Calculated properties

[DD-RSH-CAM with spin-orbit coupling] Ba2LuHfHO5 (Pmc21, #26): calculated excess of the least direct gap over the band gap by DD-RSH-CAM = 0.20 eV
[DD-RSH-CAM with spin-orbit coupling] BaSrHfSnO6 (F-43m, #216): calculated excess of the least direct gap over the band gap by DD-RSH-CAM = 0.00 eV
[DD-RSH-CAM with spin-orbit coupling] ZnSiN2 (I-42d): calculated excess of the least direct gap over the band gap by DD-RSH-CAM = 0.22 eV
[DD-RSH-CAM with spin-orbit coupling] SrAgSF (P4/nmm, #129): calculated excess of the least direct gap over the band gap by DD-RSH-CAM = 0.00 eV
[DD-RSH-CAM] dicalcium silicide (Fm-3m, #225): calculated excess of the least direct gap over the band gap by DD-RSH-CAM = 0.04 eV
[DD-RSH-CAM with spin-orbit coupling] ScInAl2O6 (Pna21, #33): calculated excess of the least direct gap over the band gap by DD-RSH-CAM = 0.00 eV
[DD-RSH-CAM with spin-orbit coupling] copper magnesium tin sulfide (I-42m, #121): calculated excess of the least direct gap over the band gap by DD-RSH-CAM = 0.00 eV
[DD-RSH-CAM with spin-orbit coupling] Tl2SiO5 (C2/c): calculated excess of the least direct gap over the band gap by DD-RSH-CAM = 0.07 eV
[DD-RSH-CAM with spin-orbit coupling] Li3Ag14IBr18 (Cm, #8): calculated excess of the least direct gap over the band gap by DD-RSH-CAM = 0.01 eV
[DD-RSH-CAM with spin-orbit coupling] SrAl2ThO6 (I4/mmm, #139): calculated excess of the least direct gap over the band gap by DD-RSH-CAM = 0.00 eV
[DD-RSH-CAM with spin-orbit coupling] Be5Sb2Te4 (I41/amd, #141): calculated excess of the least direct gap over the band gap by DD-RSH-CAM = 0.36 eV
[DD-RSH-CAM with spin-orbit coupling] Cu2InAlTe4 (I-4): calculated excess of the least direct gap over the band gap by DD-RSH-CAM = 0.00 eV
[DD-RSH-CAM with spin-orbit coupling] lithium gallate (Pnma, #62): calculated excess of the least direct gap over the band gap by DD-RSH-CAM = 0.00 eV
[DD-RSH-CAM with spin-orbit coupling] Ag3InF6 (R3, #146): calculated excess of the least direct gap over the band gap by DD-RSH-CAM = 0.00 eV
[DD-RSH-CAM with spin-orbit coupling] Zn8In3Ga5O20 (R3m, #160): calculated excess of the least direct gap over the band gap by DD-RSH-CAM = 0.00 eV
[DD-RSH-CAM with spin-orbit coupling] Na2AgAl13Te20 (P1, #1): calculated excess of the least direct gap over the band gap by DD-RSH-CAM = 0.07 eV
[DD-RSH-CAM with spin-orbit coupling] magnesium metastannate (P-31c, #163): calculated excess of the least direct gap over the band gap by DD-RSH-CAM = 0.05 eV
[DD-RSH-CAM with spin-orbit coupling] clinopyroxene zinc metasilicate (C2/c, #15): calculated excess of the least direct gap over the band gap by DD-RSH-CAM = 0.15 eV
[DD-RSH-CAM with spin-orbit coupling] delafossite CuAlO2 (R-3m): calculated excess of the least direct gap over the band gap by DD-RSH-CAM = 0.89 eV
[DD-RSH-CAM with spin-orbit coupling] BaCuMgInSe4 (I-4): calculated excess of the least direct gap over the band gap by DD-RSH-CAM = 0.31 eV
[DD-RSH-CAM with spin-orbit coupling] orthorhombic lanthanum gallate: calculated excess of the least direct gap over the band gap by DD-RSH-CAM = 0.06 eV
[DD-RSH-CAM with spin-orbit coupling] kukharenkoite-(La) (Ba2La(CO3)3F): calculated excess of the least direct gap over the band gap by DD-RSH-CAM = 0.22 eV
[DD-RSH-CAM with spin-orbit coupling] LiCa2YMg2S6 (C2/m, #12): calculated excess of the least direct gap over the band gap by DD-RSH-CAM = 0.62 eV
[DD-RSH-CAM with spin-orbit coupling] SrInGe4N7 (P63mc, #186): calculated excess of the least direct gap over the band gap by DD-RSH-CAM = 0.00 eV
[DD-RSH-CAM] boron nitride (P63/mmc, #194): calculated excess of the least direct gap over the band gap by DD-RSH-CAM = 0.75 eV
[DD-RSH-CAM with spin-orbit coupling] LaSiBO5 (P31): calculated excess of the least direct gap over the band gap by DD-RSH-CAM = 0.00 eV
[DD-RSH-CAM with spin-orbit coupling] ordered Ga0.75Al0.25Sb (P-43m, #215): calculated excess of the least direct gap over the band gap by DD-RSH-CAM = 0.09 eV
[DD-RSH-CAM with spin-orbit coupling] stillwellite-type BaBAsO5: calculated excess of the least direct gap over the band gap by DD-RSH-CAM = 0.00 eV
[DD-RSH-CAM with spin-orbit coupling] AgTeO3 (R-3, #148): calculated excess of the least direct gap over the band gap by DD-RSH-CAM = 0.89 eV
[DD-RSH-CAM with spin-orbit coupling] CdSc2Se4 (Fd-3m, #227): calculated excess of the least direct gap over the band gap by DD-RSH-CAM = 0.00 eV
[DD-RSH-CAM with spin-orbit coupling] alpha-Bi2O2(SeO3) (Aem2, #39): calculated excess of the least direct gap over the band gap by DD-RSH-CAM = 0.05 eV
[DD-RSH-CAM with spin-orbit coupling] BiAlO3 (Pmc21, #26): calculated excess of the least direct gap over the band gap by DD-RSH-CAM = 0.46 eV